Simulation summary

Task: estimate the MACE-MPA-0 (machine-learned potential) result for HfTi2Fe3Rh3Ga3 (Imm2, #44).
Answer: formation energy -0.59 eV/atom

Task: estimate the HSE result for F_O (site 3 of 7) in K2Mo2O7 (P-1, #2) (1 out of 28).
Answer: calculated widest gap near the Fermi level 2.643 eV, calculated gap between filled and empty levels 2.643 eV, net spin moment of the cell 1 μB and largest spin moment on one atom 0.504 μB

Q: What does HSE give for Cs2ThI6 (Fm-3m, #225)?
A: The lattice constant a is 12.29 Å, the density is 4.504 g/cm³, the mean distance to the nearest neighbour is 3.347 Å and the mean distance from I to its nearest neighbour is 3.062 Å.

Task: estimate the r2SCAN+D3(BJ)-ATM+SOC result for a neutral Ge-on-Ga antisite in PtGaGe (F-43m) (24-atom cell, from the pure elements).
Answer: formation energy 0.43 eV

Q: What does r²SCAN give for the (110) surface of WRu2Ga (P4/mmm) (8.4 Å film)?
A: The work function is 4.84 eV.

Task: estimate the LDA result for the (11-20) surface of Y4CuZn2Ga (R-3m) (7.4 Å film) (remark: doubtful: it includes the strain energy of another functional's geometry).
Answer: surface energy 1.24 J/m2

Task: estimate the r²SCAN result for a (001)-oriented TlPO3 surface (P21/c, #14) (t_film = 6.0 Å).
Answer: calculated smallest direct gap 4.735 eV

Task: estimate the vdW-DF result for a (001)-oriented ZrIr2Si surface (Cmcm, #63) (t_film = 13.8 Å).
Answer: density of states within about 0.2 eV of the Fermi level 0.682 states/eV per atom

Q: What does optPBE-vdW give for a (11-20)-oriented La2CuZnSi2 surface (P-6m2, #187) (t_film = 8.3 Å)?
A: The density of states within about 0.2 eV of the Fermi level is 0.748 states/eV per atom.

Task: estimate the HSE result for RuCo4Ni3 (Pmm2) (remark: doubtful: it includes the strain energy of another functional's geometry).
Answer: formation energy 0.03 eV/atom

Q: What does TASK give for DyBiV2O8 (I-4m2, #119)?
A: The magnetic moment is 0.42 μB/atom.

Q: What does PET-OMAD-S (machine-learned potential) give for RhPt2Zn4 (I4/mmm, #139) (remark: doubtful: it relaxed to a cell whose proportions differ from the given one's by over 8%)?
A: The formation energy is -0.47 eV/atom.

Task: estimate the BLYP result for neutral V_In in Sc2In2GaN5 (R-3m, #166) (30-atom host supercell, chemical potentials taken from the elemental phases) (remark: doubtful: it includes the strain energy of another functional's geometry).
Answer: formation energy 3.09 eV

Task: estimate the LDA result for neutral V_Se (site 1 of 2) in Pb6S2Se3Te (P-3m1, #164) (48-atom host supercell, chemical potentials taken from the elemental phases) (remark: doubtful: it includes the strain energy of another functional's geometry).
Answer: formation energy 2.36 eV

Task: estimate the GGA-PBEsol result for Br substituting for Te (next to 3 In, 2 Pb and 1 Th) in ThIn2PbTe4 (P2/m) (1 in 16) (remark: doubtful).
Answer: substitution energy -0.45 eV

Task: estimate the HSE result for a (11-20)-oriented PdZnF6 surface (R-3, #148) (t_film = 5.0 Å).
Answer: calculated band gap 3.64 eV

Task: estimate the GGA-PBEsol result for a (010)-oriented LaGaSe2 surface (Pmc21, #26) (t_film = 11.6 Å).
Answer: electron affinity 2.93 eV

Task: estimate the LDA result for a (110)-oriented chalcopyrite AgGaS2 surface (t_film = 8.0 Å).
Answer: electron affinity 4.51 eV

Q: What does TASK give for the (100) surface of BaRuRhP2 (I-4m2) (7.9 Å film)?
A: The density of states within about 0.2 eV of the Fermi level is 0.507 states/eV per atom.

Task: estimate the r2SCAN+SOC result for the (100) surface of BaCuGe3 (I4mm) (6.8 Å film).
Answer: work function 3.69 eV

Q: What does PET-OMat-S (machine-learned potential) give for a neutral B interstitial in Ta4CuTe4Se4 (I-4m2) (26-atom cell, from the pure elements)?
A: The formation energy is 1.39 eV.

Task: estimate the r²SCAN result for neutral Ga_Al (next to 4 Sb) in Ga4Al2AsSb5 (P1, #1) (36-atom host supercell, chemical potentials taken from the elemental phases).
Answer: formation energy 0.05 eV

Task: estimate the GGA-PBEsol result for a (10-10)-oriented InNiF6 surface (R-3, #148) (t_film = 7.3 Å).
Answer: largest spin moment on one atom 1.930 μB

Task: estimate the r2SCAN+SOC result for a (010)-oriented PdTeSe surface (P21/m, #11) (t_film = 9.8 Å).
Answer: density of states within about 0.2 eV of the Fermi level 0.346 states/eV per atom